Within hybrid DFT (HSE06), an O monovacancy neighboring substitutional Sc on the Hf site in ferroelectric orthorhombic hafnium dioxide (charge +2, spin 1/2, on the O site with 3 Hf at a mean 2.10 Å, about C1 symmetry, nucleus: O with 2 Hf at 2.15 to 2.24 Å and 1 Sc at 2.26 Å, with the most spin) (remark: the electron may be partly the host's own) is found to have a principal ¹⁷O hyperfine value (smallest in size) of 71.9 MHz, a principal ¹⁷O hyperfine value (middle in size) of 73.1 MHz, a principal ¹⁷O hyperfine value (largest in size) of -291 MHz and a core-polarization part of the isotropic ¹⁷O hyperfine coupling of 104 MHz.

Pt on Zn's site in wurtzite ZnO (P63mc) (charge -1, 1 unpaired electron, Pt relaxed off the site, no free-carrier scattering, 1e20 defects/cm³) was studied in PBEsol (partly with r2SCAN force constants) + T-matrix and Boltzmann transport (remark: the same calculation in r2SCAN missed its lab check on dopants that give free carriers; the defect's scattering is probably a little low; leaves out scattering by the defect's spin or reorientation), where its mean phonon-defect scattering rate from the force-constant change alone (1.5 THz) equals 89 ns⁻¹, its mean phonon-defect scattering rate from the force-constant change alone (2 THz) equals 38 ns⁻¹, its mean phonon-defect scattering rate from the force-constant change alone (3 THz) equals 68 ns⁻¹ and its mean phonon-defect scattering rate from the force-constant change alone (4 THz) equals 64 ns⁻¹.

Within DFT (r2SCAN), Si-rich a-SiN:H (13% H) containing one added Co atom (charge state +1, averaged over the lowest-energy site in each cell) (remark: the glass is a bond-switching model) is found to have a net spin moment of 1 μB.

wurtzite GaN doped with 8.33% In on the cation sites (-2% biaxially strained (0001) film, disorder represented by a single Ga<sub>44</sub>In<sub>4</sub>N<sub>48</sub> SQS, concerted polarization flip through the flat-layered hexagonal structure) was studied in r2SCAN+rVV10, where its mean travel of the anions relative to the cations equals 1.355 Å and its effective charge of an anion over its travel equals -2.91 e.

Substitutional Zn on the Al site neighboring substitutional C on the O site in corundum (aluminium oxide) (charge +1, C1 symmetry, local vibrational mode: the only one) was studied in PBEsol at r2SCAN's lattice (remark: its lab check passed, but had no case like this; may lie within the host's longitudinal optical band), where its harmonic wavenumber equals 905 cm-1.

Within HSE06 on r2SCAN+rVV10 geometries, a 0°-aligned CdCl<sub>2</sub>-on-ZrSe<sub>2</sub> heterobilayer in the AbC AbC registry (stacking written from the bottom layer up, anion sites capitalized, lattice mismatch fully accommodated by strain) (remark: not checked against measurements) is found to have a valence band maximum relative to the vacuum above (at Γ) of -6.159 eV, a share of the valence band maximum on layer 1 from the bottom of 100 %, a share of the valence band maximum on layer 2 from the bottom of 0.00 %, a conduction band minimum relative to the vacuum above (at M) of -4.940 eV, a share of the conduction band minimum on layer 1 from the bottom of 100 % and a share of the conduction band minimum on layer 2 from the bottom of 0.00 %.

Interstitial Li in Ga3AlP4 (P-43m) (an ordered alloy) was studied in r2SCAN with HSE06 band edges (remark: a lower state may be missing), where its highest stable charge equals 1 e and its lowest stable charge equals 0.00 e.

Within r2SCAN+rVV10, (001)-oriented polar orthorhombic Hf<sub>0.5</sub>Zr<sub>0.5</sub>O<sub>2</sub> (space group Pca2_1) between short-circuited titanium-terminated TiN(111) electrodes (8 cation planes thick, ordered alloy, rock-salt TiN strained to fit the film, abrupt single-domain model, polarization counted from cubic fluorite, polarized from bottom to top, with one added O atom between cation planes 2 and 3 from the bottom, one per 79 Å², neutral cell, planes counted from the interface that the polarization points away from) (remark: not checked against measurements; the film became distorted at an interface) is found to have a density of states at the Fermi level in cation plane 7 of 0.035 per eV per cation and a density of states at the Fermi level in cation plane 8 of 0.28 per eV per cation.

Substitutional vanadium on the In site in bixbyite indium sesquioxide (Ia-3, cubic) (charge 0, spin 1, on the In site with 6 O at a mean 2.19 Å, about C2 symmetry, nucleus: In with 6 O at 2.12 to 2.25 Å, 3.82 Å from the atom with the most spin, mean of 2 alike) was studied in hybrid DFT (HSE06) (remark: rough, as it's sensitive to the k-mesh; the isotropic part lacks core polarization), where its isotropic ¹¹⁵In hyperfine coupling a equals 3.18 MHz and its axial ¹¹⁵In hyperfine coupling b (A∥ = a + 2b) equals 0.35 MHz.

Within ωB97M-V/SMD//B3LYP-D4, the Si-O bond-breaking step in wet etching of Ga silicate by aqueous H<sub>3</sub>PO<sub>4</sub> (cluster model Si(OH)<sub>3</sub>-OGa(OH)<sub>2</sub>(H<sub>2</sub>O)) (3 additional explicit H₂O, etchant at 1 mol L⁻¹, associative reaction path) (remark: this method missed its lab check; the metal has fewer neighbors than in many solids, so may react far more easily than its film; the metal may hold too few waters; forms with a further bridge, which can be much lower, were left out) is found to have a continuum solvation part of the Gibbs energy barrier at 25 °C of -26.7 kJ/mol, a zero-point part of the Gibbs energy barrier at 25 °C of -1.8 kJ/mol, a thermal enthalpy part of the Gibbs energy barrier at 25 °C of -2.6 kJ/mol and an entropic (-TΔS) part of the Gibbs energy barrier at 25 °C of 6.5 kJ/mol.

The reaction Si-H + H2 → Si-H + H2 of one molecule with one Si-H bond in amorphous SiCN:H dielectric whose H atomic fraction is 21% (represented by Si<sub>46</sub>N<sub>32</sub>C<sub>26</sub>H<sub>28</sub>) (at one 1.47 Å Si–H bond selected for a low transition-state energy, attacked Si coordinated by 1 H, 2 N and 1 C, leaving H by 1 Si) was studied in rev-vdW-DF2 on r2SCAN+rVV10 geometries (remark: barely checked against measurements; the glass is a bond-switching model; this glass's gap and easiest reactions may be those of defects; probably about 0.2 eV too low, to judge by coupled cluster on molecules; the highest of 2 saddles; the H passes by way of another atom), where its transition-state energy (relative to the free gas and the empty glass) equals 2.11 eV and its activation barrier (from the molecule's lowest state beside the bond) equals 1.23 eV.

Within transition-state theory on ωB97M-V//r2SCAN+rVV10, the reaction Si-H* + Si2Cl6 → Si-Si(SiCl3)Cl2* + HCl (ligand exchange on a hydrogen-ended surface; SiCl3 = trichlorosilyl) on H-terminated Si<sub>0.5</sub>Ge<sub>0.5</sub>(100)-(2×1) with one H per dimer atom (surface cell area 1.22 nm²) (remark: not checked against measurements; one random arrangement of the alloy) is found to have a log10 of the rate of crossing the barrier in s⁻¹ (from the gas at 1 Torr, per free site, 100 °C) of -18.3, a log10 of the rate of crossing the barrier in s⁻¹ (from the gas at 1 Torr, per free site, 200 °C) of -14.3, a log10 of the rate of crossing the barrier in s⁻¹ (from the gas at 1 Torr, per free site, 300 °C) of -11.6, a log10 of the rate of crossing the barrier in s⁻¹ (from the gas at 1 Torr, per free site, 400 °C) of -9.7, a log10 of the rate constant of crossing the barrier in s⁻¹ (from the adsorbed state, 100 °C) of -13.9 and a log10 of the rate constant of crossing the barrier in s⁻¹ (from the adsorbed state, 200 °C) of -8.2.

CH<sub>3</sub> adsorbed on (112)-oriented, Si-terminated tetragonal WSi<sub>2</sub> after prior adsorption of 6.4 Br atoms/nm² (1.24 nm² surface supercell) was studied in rev-vdW-DF2 (remark: the surface itself rearranges; the layer rearranges into a higher form than its reference, and a lower one may exist; the layer has a lower arrangement that the search missed), where its shortest bond from adsorbate C to surface Si equals 1.89 Å and its C-H bond length within the adsorbate equals 1.10 Å.

platinum dialuminide (Fm-3m, cubic) (fluorite structure, strained along the (111) plane normal with transverse dimensions clamped) was studied in RPBE (remark: not checked against measurements), where its ideal strength in uniaxial strain (first peak of the true stress) equals 19.1 GPa and its engineering tensile strain at the peak stress equals 19.8 %.

boron monoarsenide (F-43m, cubic) (under uniaxial compression along [100], all other stress components relaxed) was studied in DFT (r2SCAN), where its strain energy (at 24% compressive strain) equals 531.3 meV/atom, its strain energy (at 26% compressive strain) equals 603.2 meV/atom, its strain energy (at 28% compressive strain) equals 676.4 meV/atom and its strain energy (at 30% compressive strain) equals 749.4 meV/atom.

Within PBEsol on HSE06 geometries, an O vacancy (charge -2; 3.5 Å into the monoclinic HfO2 from the interface; nearest its centre are Hf at 1.8 Å, Hf at 1.9 Å and Hf at 2.0 Å) in a stack of monoclinic HfO<sub>2</sub>(001)/amorphous SiO<sub>2</sub> stack (remark: atoms' shifts narrowly missed their lab check; one small model of the interface) is found to have an initial-state Hf 4f binding-energy shift caused by the defect (one atom 1.8 Å from the defect's centre) of -0.82 eV, an initial-state Hf 4f binding-energy shift caused by the defect (one atom 1.9 Å from the defect's centre) of -0.40 eV, an initial-state Hf 4f binding-energy shift caused by the defect (one atom 2.0 Å from the defect's centre) of -1.10 eV, an initial-state O 1s binding-energy shift caused by the defect (one atom 2.6 Å from the defect's centre, the lower in value of 2 sorts there) of -0.42 eV, an initial-state O 1s binding-energy shift caused by the defect (one atom 2.6 Å from the defect's centre, the higher in value of 2 sorts there) of -0.14 eV and an initial-state O 1s binding-energy shift caused by the defect (one atom 2.7 Å from the defect's centre) of -0.26 eV.

Within RPBE//rev-vdW-DF2, H<sub>2</sub>O* → OH* + H* on Mo(321) precovered with 3.0 (CH<sub>3</sub>)<sub>3</sub>CN/nm² (1.67 nm² surface supercell) (remark: the layer has a lower arrangement that the search missed; counts from the reactant's rearranged layer; the top may be too high, as its layer is in a higher form than the reactant's; the search may have missed a lower arrangement of the layer; the clean surface's cell may differ in width) is found to have an energy of the transition state less that on the clean surface, both relative to the gas of 0.51 eV.

Zn<sub>2</sub>SnO<sub>4</sub> (P<sub>4122</sub>) with Al at 1.5×10²¹ cm⁻³ on 6.25% of Zn sites (periodic neutral impurity centers of point group 2, first coordination shell of 6 O, pristine r2SCAN lattice vectors, non-SOC calculation) was studied in TASK on r2SCAN geometries (remark: the same calculation in HSE06 missed its lab check), where its calculated change in the band gap (undoped host with as many electrons in jellium) equals -0.055 eV, its rise of the absorption edge (undoped host with as many electrons in jellium) equals 1.244 eV, its optical effective mass (undoped host with as many electrons in jellium) equals 0.481 m_e and its unscreened plasma energy (undoped host with as many electrons in jellium) equals 2.10 eV.

Within r2SCAN+rVV10, a surface O atom (bonded to 3 La, and to Al of the adsorbate; 0.3 Å below the adsorbate-free surface's top heavy atom; one of 2 alike) beside the adsorbed product of the step O-H* + O-AlMe(OiPr)* → (O)2Al(OiPr)* + CH4 (earlier: AlMe2(OiPr) monomer binds at O-H and loses Me as CH4) on hexagonal La<sub>2</sub>O<sub>3</sub>(0001) hydroxylated to 10.0 OH groups/nm² (adsorbate coverage of 0.83 per nm²) (remark: one of several forms of this termination; the surface is metastable, as it has a lower form; the product may have lower forms) is found to have a shortest bond length O-La of 2.33 Å, a longest bond length O-La of 2.95 Å and a bond length O-Al (to the adsorbate) of 1.75 Å.

the gas-phase dissociation ZnEt(SMe)⁺ → ZnEt + SMe⁺ (rearranged) was studied in ωB97M-V//ωB97X-D3(BJ) (remark: not checked against measurements), where its dissociation energy at 0 K equals 2.73 eV.

Within DFT (r2SCAN), substitutional As on the Sn site in dizinc stannate (P4<sub>1</sub>22, tetragonal) is found to have a Bader charge of the As atom (defect charge +1) of 2.79 e.

Within rev-vdW-DF2, Ni on one Ti site 2.2 Å below the TiN(100) surface is found to have a height of Ni above the clean surface's top atoms of -1.66 Å, a displacement of Ni from the lattice site of 0.57 Å, a distance from Ni to the nearest N of 1.92 Å, a distance from Ni to the nearest Ti of 2.52 Å, a Bader charge of Ni of 0.49 e and a largest displacement of a host atom of 0.26 Å.

thermal ALD of Ru on Ru(10-15) from Ru(Me-amd)2(CO)2, then O3 (doses: 10 Pa for 2 s then 100 Pa for 10 s, with 5 s purges, Me-amd: N,N'-dimethylacetamidinate) was studied in a mean-field microkinetic model on rev-vdW-DF2 (worse than guessing on published processes) (remark: this model missed its lab check; every site acts as a step edge in the model; the precursor already loosens a ligand as it lands; the model has no sink for the precursor's carbon, so any that stays limits growth; saturation is unsure, as dense layers rebuild the surface; no growth of Ru, with solid RuO2 favoured; that may be false, as this functional puts deposition too far uphill), where its net Ru growth per cycle (100 °C) equals 0.00 atoms/nm² and its net Ru growth per cycle (200 °C) equals 0.00 atoms/nm².

Substitutional Co on the Ti site in rutile titania was studied in DFT (r2SCAN), where its Bader charge of the Co atom (defect charge +1) equals 1.78 e, its Bader charge of the Co atom (defect charge 0) equals 1.73 e, its Bader charge of the Co atom (defect charge -1) equals 1.56 e, its Bader charge of the Co atom (defect charge -2) equals 1.47 e and its Bader charge of the Co atom (defect charge -3) equals 1.26 e.

Within ωB97M-V//ωB97X-D3(BJ), the gas-phase dissociative ionization of WOCl<sub>4</sub>(py) forming atomic O⁺ and the neutral pyridine adduct WCl<sub>4</sub>(py) plus 2 e⁻ (py: pyridine) (remark: not checked against measurements) is found to have a thermochemical threshold energy at 0 K of 19.33 eV.

Within DFT (LDA), HfO<sub>2</sub>:Mg (Pca2₁, 6.25% cation-site substitution, 3.12% of O sites vacant for charge balance) (coherently strained (001) film, -2% biaxial, disorder represented by one Hf<sub>30</sub>Mg<sub>2</sub>O<sub>62</sub> quasirandom cell, single ferroelectric domain, 1-axis long, 3-axis parallel to the fluorite-referenced polarization) (remark: not checked against measurements) is found to have a piezoelectric constant d33,f of a clamped film (along its normal) of -0.05 pm/V.

Within r2SCAN ΔSCF on r2SCAN+rVV10 geometries, an O atom (in O4Ru; bonded to Ru) of reacted RuO4 (split into O3Ru (on Ga and N) and O (on Ga)) on clean (10-10)-oriented GaN surface (adsorbate coverage of 1.01 per nm²) (remark: not checked against measurements; other products may be lower; less sure, as electrons probably drifted into a level that the hole pulls down) is found to have a core-level O 1s binding-energy shift (relative to O bonded to Ru in gaseous RuO4) of -3.97 eV and a final-state (screening) part of the O 1s shift (relative to O bonded to Ru in gaseous RuO4) of -2.95 eV.

The band of the Si-O stretch of OH bonded to Si (mixed with the motion of the slab's own bonds; bend of OH bonded to Si; the higher in wavenumber of 2 such; 2 modes per cell) at the reacting site after the step O-MoCl4* + N2H4 → O-MoCl3(NHNH2)* + HCl (earlier: MoCl5 binds at O-H and loses Cl as HCl) on OH-terminated α-cristobalite SiO<sub>2</sub>(101) with 4.9 single Si-OH groups per nm² (1.6 nm² supercell) was studied in r2SCAN+rVV10 (remark: the product may have lower forms), where its mean length of the stretching bonds equals 1.615 Å, its Cartesian force constant between the bond's two atoms (along the bond) equals 28.3 eV/Å² and its share of the named motion in the band equals 46 %.

Substitutional Ru on the Pb site in galena (lead sulphide) (Fm-3m, cubic) was studied in r2SCAN+rVV10 with HSE06 band edges (remark: spin-orbit coupling matters here, and is left out; less sure for a partly filled d or f shell; this method missed its lab check), where its transition level above valence band (+1/0) equals 0.58 eV and its transition level below conduction band (+1/0) equals 0.23 eV.

the fourth transition state in the aqueous cleavage of the Si-O bond of SiF-O at a corner of the prism Si6O9, on the edge between its two triangles, whose other corners bear H (a cluster model of SiO2) by water (3 further explicit waters, in pure water, associative path; at this point: Si-O breaks) was studied in B3LYP-D4/C-PCM, where its Si-O distance (bond to the leaving group) equals 2.111 Å and its magnitude of the imaginary frequency equals 66 cm-1.

Within rev-vdW-DF2 + harmonic transition-state theory, near-surface diffusion of S away from the bulk in Al/Rh-terminated RhAl(110) (1.3 sulfur atoms per square nanometre, from its most stable site 2.15 to 4.3 Å down to its most stable site on the surface) (remark: not checked against measurements; metastable, as a structure with a displaced host atom lies lower; the saddle leads to a state with a displaced host atom) is found to have a log10 of the rate constant in s⁻¹ (200 °C) of 12.0, a log10 of the rate constant in s⁻¹ (300 °C) of 12.2 and a log10 of the rate constant in s⁻¹ (400 °C) of 12.3.

Within optB88-vdW//rev-vdW-DF2, the reaction Al(CH3CH(CH2)CH3)2* → Al(CH3CH(CH2)CH3)* + CH3CH(CH2)CH3* on Al-terminated NiAl(100) (remark: this method puts whole depositions too far uphill) is found to have a reaction energy (each species adsorbed separately) of -0.87 eV.